Computed values

Ca3In2O6 [No. 139] | AM05 | directionally averaged hole effective mass (harmonic mean) 0.904 m_e
Y3ScO6 [R-3], +4.5% uniaxial strain along [0001] | DFT-PBEsol | calculated Eg (direct) 4.314 eV